Task: estimate the r2SCAN result for an O atom (bonded to 2 In and 1 Ga; 1.75 Å from the defect) at interstitial H (charge +1; as a hydroxyl; nearest metals Ga at 2.4 Å, In at 2.6 Å, In at 2.9 Å, In at 3.1 Å and In at 3.3 Å) in a-In–Ga–Zn–O with cation ratio In:Ga:Zn = 10:1:1 (remark: not checked against measurements; a learned potential made the glass; includes a lasting rearrangement of the glass; without the cell's charged background, about 0.2 eV higher per unit of positive charge; with the core hole its sign may differ).
Answer: initial-state O 1s binding energy relative to the average for oxygen in the defect-free film -0.12 eV and O 1s binding energy shift in the initial-state approximation, relative to the same atom without the defect 0.10 eV

Task: estimate the r2SCAN result for an O atom (bonded to 1 In, 1 Ga and 1 Zn; to 1 In, 1 Ga and 2 Zn without the defect; 2.67 Å from the defect) at an O vacancy holding one H (charge +1; as H on metal; the missing O was bonded to 1 In and 2 Zn; nearest metals Zn at 1.5 Å, Zn at 1.6 Å, In at 2.5 Å, Ga at 2.9 Å and Zn at 3.4 Å) in underdense amorphous InGaZnO4 of density 5.53 g/cm³ (remark: not checked against measurements; a learned potential made the glass; without the cell's charged background, about 0.2 eV higher per unit of positive charge; with the core hole its sign may differ).
Answer: initial-state O 1s binding energy relative to the average for oxygen in the defect-free film -0.25 eV and O 1s binding energy shift in the initial-state approximation, relative to the same atom without the defect -0.65 eV

Task: estimate the r2SCAN result for an O atom (bonded to 4 Zn; 3.90 Å from the defect) at interstitial H (charge -1; as H on metal; nearest metals Zn at 1.7 Å, Zn at 1.7 Å, In at 2.8 Å, Ga at 3.0 Å and Zn at 3.4 Å) in amorphous In-Ga-Zn oxide (In:Ga:Zn = 1:1:4) (remark: not checked against measurements; a learned potential made the glass; usually not the lowest form at this charge; without the cell's charged background, about 0.2 eV higher per unit of positive charge; with the core hole its sign may differ).
Answer: initial-state O 1s binding energy relative to the average for oxygen in the defect-free film 0.41 eV and O 1s binding energy shift in the initial-state approximation, relative to the same atom without the defect 0.00 eV

Q: What does r2SCAN give for an O atom (bonded to 3 In; 3.71 Å from the defect) at an O vacancy holding one H (charge -1; as H on metal; the missing O was bonded to 1 In and 2 Ga; nearest metals Zn at 1.7 Å, In at 1.8 Å, In at 2.3 Å, In at 2.4 Å and Ga at 3.5 Å) in a-In–Ga–Zn–O with cation ratio In:Ga:Zn = 4:1:1 (remark: not checked against measurements; a learned potential made the glass; metals trap two of the electrons, and in HSE06 such forms are almost never as stable as charge +1; without the cell's charged background, about 0.2 eV higher per unit of positive charge; with the core hole its sign may differ)?
A: The initial-state O 1s binding energy relative to the average for oxygen in the defect-free film is 0.04 eV and the O 1s binding energy shift in the initial-state approximation, relative to the same atom without the defect is 0.10 eV.

Q: What does r2SCAN give for an O atom (bonded to 2 In, 1 Ga and 1 Zn; 2.63 Å from the defect) at interstitial H (charge -1; as H on metal; nearest metals Zn at 1.6 Å, Zn at 1.9 Å, Zn at 2.8 Å, Zn at 3.0 Å and In at 3.1 Å) in amorphous In-Ga-Zn oxide (In:Ga:Zn = 2:1:3) (remark: not checked against measurements; a learned potential made the glass; the structure isn't a minimum in HSE06; usually not the lowest form at this charge; without the cell's charged background, about 0.2 eV higher per unit of positive charge; with the core hole its sign may differ)?
A: The initial-state O 1s binding energy relative to the average for oxygen in the defect-free film is 0.10 eV and the O 1s binding energy shift in the initial-state approximation, relative to the same atom without the defect is -0.06 eV.

Q: What does r2SCAN give for an O atom (bonded to 1 In, 1 Ga and 2 Zn; 3.70 Å from the defect) at interstitial H (charge -1; as a hydroxyl; nearest metals Zn at 2.5 Å, In at 2.7 Å, Ga at 2.8 Å, In at 2.8 Å and In at 3.0 Å) in amorphous In-Ga-Zn oxide (In:Ga:Zn = 1:3:2) (remark: not checked against measurements; a learned potential made the glass; metals trap two of the electrons, and in HSE06 such forms are almost never as stable as charge +1; includes a lasting rearrangement of the glass; without the cell's charged background, about 0.2 eV higher per unit of positive charge; with the core hole its sign may differ)?
A: The initial-state O 1s binding energy relative to the average for oxygen in the defect-free film is 0.23 eV and the O 1s binding energy shift in the initial-state approximation, relative to the same atom without the defect is 0.16 eV.

Q: What does r2SCAN give for an O atom (bonded to 2 In, 1 Ga and 1 Zn; 2.94 Å from the defect) at an O vacancy holding one H (charge +1; as H on metal; the missing O was bonded to 1 Ga and 2 Zn; nearest metals Ga at 1.8 Å, Zn at 2.0 Å, Zn at 2.3 Å, Zn at 2.9 Å and Zn at 3.2 Å) in a-In–Ga–Zn–O with cation ratio In:Ga:Zn = 5:1:3 (remark: not checked against measurements; a learned potential made the glass; without the cell's charged background, about 0.2 eV higher per unit of positive charge; with the core hole its sign may differ)?
A: The initial-state O 1s binding energy relative to the average for oxygen in the defect-free film is 0.83 eV and the O 1s binding energy shift in the initial-state approximation, relative to the same atom without the defect is 0.04 eV.

Task: estimate the r2SCAN result for an O atom (bonded to 1 In and 3 Zn; 2.99 Å from the defect) at an O vacancy (charge +2; the missing O was bonded to 1 In and 3 Zn; nearest metals Zn at 2.0 Å, Zn at 2.0 Å, Zn at 2.3 Å, In at 2.4 Å and In at 3.3 Å) in amorphous In-Ga-Zn oxide (In:Ga:Zn = 1:1:2) (remark: not checked against measurements; a learned potential made the glass; includes a lasting rearrangement of the glass; without the cell's charged background, about 0.2 eV higher per unit of positive charge; with the core hole its sign may differ).
Answer: initial-state O 1s binding energy relative to the average for oxygen in the defect-free film 0.40 eV and O 1s binding energy shift in the initial-state approximation, relative to the same atom without the defect 0.48 eV